r2SCAN meta-GGA predicts that LiMgGe3N5 (P21/c) (no spin) has a calculated density of 4.70 g/cm^3 and an atomization energy per atom of 4.41 eV/atom.

r²SCAN+rVV10 predicts that triclinic AsBiS3 (P1, #1) has a calculated density of 5.13 g/cm^3, a formation energy with respect to competing phases of 15 meV atom⁻¹ and an atomization energy per atom of 3.27 eV/atom.

HSE06 hybrid DFT gives cubic Fe3IrO6 (iron iridium oxide) (Ia-3, #206) a calculated density of 7.21 g/cm^3 and a formation energy with respect to competing phases of 44 meV atom⁻¹.

r²SCAN+U predicts that Mn2Al4Si5O18 (Cccm) has a calculated density of 2.67 g/cm^3 and a formation energy with respect to competing phases of 11 meV atom⁻¹. In the lab, Mn2Al4Si5O18 (indialite (beryl type), P6/mcc) shows a density of 2.706 g/cm³ (298 K, X-ray diffraction).

r²SCAN+rVV10 predicts that tetragonal cobalt monoselenide (P4/nmm, #129) has a calculated density of 6.12 g/cm^3, an atomization energy per atom of 4.05 eV/atom and a total DOS at the Fermi energy of 0.521 per eV per atom. In experiments on CoSe (P63/mmc), the cohesive energy is 721 kJ/mol (heats of formation). In experiments on CoSe (freboldite, P63/mmc), the density is 7.56 g/cm³ (X-ray density).

r²SCAN+rVV10 predicts that trigonal PoSb2 (P-3m1, #164) has a calculated density of 7.58 g/cm^3, a formation energy with respect to competing phases of 6 meV atom⁻¹, an atomization energy per atom of 2.68 eV/atom and a total DOS at the Fermi energy of 0.05 per eV per atom.

r2SCAN meta-GGA gives hexagonal Cu2Cr3S5 (copper chromium sulfide) (P6/mmm, #191) a calculated density of 3.31 g/cm^3, an atomization energy per atom of 3.77 eV/atom and a total DOS at the Fermi energy of 0.166 per eV per atom.

r2SCAN meta-GGA predicts that orthorhombic LuNiGe3 (lutetium nickel germanide) (Cmmm, #65) has a calculated density of 8.63 g/cm^3, a formation energy with respect to competing phases of 3 meV atom⁻¹, an atomization energy per atom of 4.64 eV/atom and a total DOS at the Fermi energy of 0.25 per eV per atom.

r²SCAN+rVV10 predicts that monoclinic ZrWS5 (zirconium tungsten sulfide) (P21/m, #11) has a calculated density of 5.01 g/cm^3, an atomization energy per atom of 5.33 eV/atom and a total DOS at the Fermi energy of 0.104 per eV per atom.

r²SCAN+rVV10 gives triclinic LaWO5 (lanthanum tungsten oxide) (P-1, #2) a calculated density of 7.38 g/cm^3, a formation energy with respect to competing phases of 74 meV atom⁻¹ and an atomization energy per atom of 6.63 eV/atom.

r²SCAN+rVV10 gives LiInS (P4/nmm) a calculated density of 4.12 g/cm^3, a formation energy with respect to competing phases of 166 meV atom⁻¹ and an atomization energy per atom of 3.29 eV/atom.

r²SCAN+rVV10 predicts that orthorhombic CuSiTe3Tl (P2221, #17) has a calculated density of 6.54 g/cm^3, a formation energy with respect to competing phases of 45 meV atom⁻¹ and an atomization energy per atom of 3.28 eV/atom.

r²SCAN+rVV10 predicts that monoclinic CuLaSiTe4 (Cc, #9) has a calculated density of 5.79 g/cm^3, a formation energy with respect to competing phases of 49 meV atom⁻¹ and an atomization energy per atom of 4.03 eV/atom.

r²SCAN+rVV10 gives NpPd2Sb (P21/m) a calculated density of 11.68 g/cm^3, a formation energy with respect to competing phases of 52 meV atom⁻¹, an atomization energy per atom of 4.88 eV/atom and a total DOS at the Fermi energy of 0.27 per eV per atom.

r²SCAN+U predicts that KTP-type FNaO4PV has a calculated density of 3.00 g/cm^3 and a formation energy with respect to competing phases of 7 meV atom⁻¹.

r²SCAN+U gives ZrTiVO6 (Pna21) a calculated density of 5.04 g/cm^3 and a formation energy with respect to competing phases of 10 meV atom⁻¹.

r²SCAN+rVV10 gives GaCrMoTe4 (P-1) a calculated density of 6.63 g/cm^3, a formation energy with respect to competing phases of 81 meV atom⁻¹, an atomization energy per atom of 3.56 eV/atom and a total DOS at the Fermi energy of 0.17 per eV per atom.

r²SCAN+rVV10 predicts that monoclinic Ge3S5 (P21, #4) has a calculated density of 3.33 g/cm^3, a formation energy with respect to competing phases of 70 meV atom⁻¹ and an atomization energy per atom of 3.75 eV/atom.

r²SCAN+rVV10 gives Cr2CuAs2 (P4/nmm) a calculated density of 6.81 g/cm^3, a formation energy with respect to competing phases of 180 meV atom⁻¹, an atomization energy per atom of 3.70 eV/atom and a total DOS at the Fermi energy of 0.46 per eV per atom.

r2SCAN meta-GGA predicts that monoclinic Ca2PdZrO6 (calcium palladium zirconium oxide) (P21/c, #14) has a calculated density of 5.10 g/cm^3, a formation energy with respect to competing phases of 27 meV atom⁻¹ and an atomization energy per atom of 5.72 eV/atom.

r2SCAN meta-GGA gives hexagonal Ba3MoTc2O9 (barium molybdenum technetium oxide) (P63/mmc, #194) a calculated density of 6.91 g/cm^3, a formation energy with respect to competing phases of 15 meV atom⁻¹, an atomization energy per atom of 5.82 eV/atom and a total DOS at the Fermi energy of 0.14 per eV per atom.

r²SCAN+rVV10 predicts that SiB2CS2 (R3m) has a calculated density of 2.75 g/cm^3, a formation energy with respect to competing phases of 43 meV atom⁻¹ and an atomization energy per atom of 5.63 eV/atom.

r2SCAN meta-GGA predicts that tetragonal HfMnSn2 intermetallic (I4/mmm, #139) has a calculated density of 9.40 g/cm^3, a formation energy with respect to competing phases of 5 meV atom⁻¹, an atomization energy per atom of 4.25 eV/atom and a total DOS at the Fermi energy of 0.41 per eV per atom.

r2SCAN meta-GGA gives ilmenite-type calcium metaplumbate a calculated density of 6.78 g/cm^3, a formation energy with respect to competing phases of -20 meV atom⁻¹ and an atomization energy per atom of 4.62 eV/atom.

r2SCAN meta-GGA gives La3Nb2Ge2 (Cmmm) a calculated density of 6.76 g/cm^3, a formation energy with respect to competing phases of 107 meV atom⁻¹, an atomization energy per atom of 5.18 eV/atom and a total DOS at the Fermi energy of 0.81 per eV per atom.

r²SCAN+U+rVV10 predicts that triclinic N2O6Ti (P-1, #2) has a calculated density of 2.53 g/cm^3 and a formation energy with respect to competing phases of 52 meV atom⁻¹.

r²SCAN+rVV10 predicts that triclinic CuAg2P (copper silver phosphide) (P1, #1) has a calculated density of 8.06 g/cm^3, a formation energy with respect to competing phases of 56 meV atom⁻¹, an atomization energy per atom of 3.52 eV/atom and a total DOS at the Fermi energy of 0.25 per eV per atom.

r²SCAN+rVV10 gives hexagonal Cr5Si3 (P63/mcm) a calculated density of 5.77 g/cm^3, an atomization energy per atom of 4.38 eV/atom and a total DOS at the Fermi energy of 0.518 per eV per atom. Measurements on it find a density of 5.71 g/cm³ (hexagonal, stabilized by C, N or O).

r²SCAN+rVV10 predicts that orthorhombic As2In4S3 (Cmc21, #36) has a calculated density of 4.68 g/cm^3, a formation energy with respect to competing phases of 59 meV atom⁻¹ and an atomization energy per atom of 3.41 eV/atom.

r²SCAN+rVV10 predicts that monoclinic Mn2S5SiZn (C2, #5) has a calculated density of 3.20 g/cm^3, a formation energy with respect to competing phases of 27 meV atom⁻¹ and an atomization energy per atom of 4.15 eV/atom.

r2SCAN meta-GGA gives hexagonal Ag3CuHf2O6 (silver copper hafnium oxide) (P63, #173) a calculated density of 8.04 g/cm^3 and an atomization energy per atom of 5.48 eV/atom.

r²SCAN+rVV10 predicts that monoclinic CoAu2Te5 (cobalt gold telluride) (P2/m, #10) has a calculated density of 8.39 g/cm^3, a formation energy with respect to competing phases of 29 meV atom⁻¹, an atomization energy per atom of 3.23 eV/atom and a total DOS at the Fermi energy of 0.21 per eV per atom.